First-principles data

At the ωB97M-V/SMD//B3LYP-D4 level, the aqueous cleavage of the Si-H bond of Si(CH3)3-H (a cluster model of hydrogen-rich SiC or SiCO) by HF (adduct-free direct pathway, 1 M etchant, 3 added explicit waters) (remark: this method missed its lab check) shows an E_elec(RC) rel. to isolated reactants of -17.1 kJ/mol, a transition-state electronic energy relative to separated reactants, Si-F bond making, Si-H scission and 4 H transfers of 76.2 kJ/mol and an electronic energy of the exit-channel complex relative to the separated-reactant asymptote of -95.2 kJ/mol. According to ωB97M-V/SMD//B3LYP-D4, the SiF₃-NHSi(NH₂)₃ + H₃PO₄ reaction in water (Si–N bond breaking, silicon nitride cluster model) (1 M etchant, 3 more waters treated explicitly, associative channel) (remark: this method missed its lab check) has an E_elec(RC) rel. to isolated reactants of -71.9 kJ/mol, an electronic energy change from the separated reactants to the first transition state (forming the Si-O bond) of -73.4 kJ/mol, an electronic energy of formation of the first intermediate (adduct) from the isolated reactants of -120.0 kJ/mol, an electronic energy of the transition state involving 2 hydrogen transfers (TS2) referenced to the infinitely separated reactants of -76.5 kJ/mol, an electronic energy ΔE of intermediate 2 (adduct) referenced to the free reactants of -111.9 kJ/mol and an electronic energy of TS3 (Si-N bond cleavage) relative to the separated reactants of -90.9 kJ/mol. At the ωB97M-V/SMD//B3LYP-D4 level, the aqueous cleavage of the Si-N bond of Si(OSi(OH)3)(OH)2-NHSiH3 (a cluster model of nitride with silica on it) by H3PO4 with H3O⁺ (associative route in 1 M pre-associated etchant with 3 extra explicit solvent waters) (remark: this method missed its lab check) shows an E_elec(RC) rel. to isolated reactants of -69.6 kJ/mol, an electronic energy change from the separated reactants to the first transition state (forming the Si-O bond) of -74.8 kJ/mol, a ΔEel(separated reactants → intermediate adduct) of -105.1 kJ/mol, a second-step (Si–N bond scission) transition-state electronic energy relative to the reactants at infinite separation of -75.2 kJ/mol and an electronic energy of the exit-channel complex relative to the separated-reactant asymptote of -135.7 kJ/mol. At the ωB97M-V/SMD//B3LYP-D4 level, the aqueous cleavage of the Si-O bond of Si(OH)3-OH by H3PO4 (1 further explicit water, etchant at 1 mol/L, associative path) (remark: this method missed its lab check) shows an E_elec(RC) rel. to isolated reactants of -48.5 kJ/mol, a TS1 electronic energy relative to infinitely separated reactants (Si-O bond forming, H transferring) of -10.1 kJ/mol, an electronic energy of formation of the first intermediate (adduct) from the isolated reactants of -13.5 kJ/mol, an electronic energy ΔE of the second TS (transfer of H) measured from the separated reactants of -7.7 kJ/mol, an electronic energy ΔE of intermediate 2 (adduct) referenced to the free reactants of -32.8 kJ/mol and an electronic energy of TS3 (Si-O bond cleavage) relative to the separated reactants of -27.1 kJ/mol. According to ωB97M-V/SMD//B3LYP-D4, the aqueous cleavage of the Ge-Ge bond of Ge(OGeH3)(GeH3)2-GeH3 (a cluster model of germanium under its native oxide) by water (pure water, 3 explicit water molecules added, via the associative pathway) (remark: this method missed its lab check) has an E_elec(RC) rel. to isolated reactants of -38.9 kJ/mol, a TS1 electronic energy relative to infinitely separated reactants (Ge-O bond forming, H transferring) of 85.5 kJ/mol, an electronic energy of formation of the first intermediate (adduct) from the isolated reactants of 83.1 kJ/mol, a relative electronic energy of TS2 (Ge–Ge scission, separated reactants = 0) of 90.3 kJ/mol, a relative electronic energy of the second intermediate (bond cleaved, new group at the center, separated reactants set to zero) of 86.0 kJ/mol and an electronic energy of the third transition state (hydrogen transfer) with respect to the separated reactants of 93.5 kJ/mol. According to ωB97M-V/SMD//B3LYP-D4, the breaking of the Hf-O bond in a cluster model of HfO₂, Hf(OH)₃-OHf(OH)₃, on reaction with HF₂⁻ in the aqueous phase (6 additional explicit water molecules, 1 M etchant, pathway in which the metal first binds the incoming group) (remark: this method missed its lab check; includes the metal's uptake of water; the metal may hold too few waters; forms with a further bridge, which can be much lower, were left out) has an E_elec(RC) rel. to isolated reactants of -220.3 kJ/mol, an electronic energy change from the separated reactants to the first transition state (forming the Hf-F bond) of -199.8 kJ/mol, an electronic energy ΔE of intermediate 1 (bond unbroken, new ligand other than H₂O on the metal centre) with respect to the free reactants of -241.9 kJ/mol, an E_elec of the Hf–F bond-forming transition state TS2 relative to the sum of the isolated reactant energies of -219.8 kJ/mol, a ΔE_elec (separated reactants → Int2, bond intact, new metal-bound group other than H2O) of -273.2 kJ/mol and an electronic energy of TS3 (Hf-O bond cleavage) relative to the separated reactants of -213.3 kJ/mol. According to ωB97M-V/SMD//B3LYP-D4, Ge-N scission by HF₂⁻ at an oxidized Ge nitride surface (aqueous, cluster model GeF₃-NHGe(OH)₃) (1 M etchant, 3 more waters treated explicitly, associative channel) (remark: this method missed its lab check) has an E_elec(RC) rel. to isolated reactants of -63.1 kJ/mol, an electronic energy change from the separated reactants to the first transition state (forming the Ge-O bond) of -60.8 kJ/mol, an electronic energy of formation of the first intermediate (adduct) from the isolated reactants of -104.3 kJ/mol, an electronic energy of the transition state involving 3 hydrogen transfers (TS2) referenced to the infinitely separated reactants of -99.4 kJ/mol, an electronic energy ΔE of intermediate 2 (adduct) referenced to the free reactants of -107.7 kJ/mol and a ΔE_elec of the third TS (2 H transfers) relative to the isolated reactants of -95.4 kJ/mol. At the ωB97M-V/SMD//B3LYP-D4 level, the aqueous cleavage of the Si-C bond of Si(OH)3-CH3 (a cluster model of a low-k organosilicate) by OH⁻ (2 further explicit waters, etchant at 1 mol/L, associative path) (remark: this method missed its lab check) shows an E_elec(RC) rel. to isolated reactants of -76.4 kJ/mol, an electronic energy change from the separated reactants to the first transition state (forming the Si-O bond) of -24.2 kJ/mol, a ΔEel(separated reactants → intermediate adduct) of -48.9 kJ/mol, an electronic energy ΔEel of the second TS (H transfer with rupture of the Si–C bond) referenced to the infinitely separated reactants of 52.7 kJ/mol and an electronic energy of the exit-channel complex relative to the separated-reactant asymptote of -156.2 kJ/mol.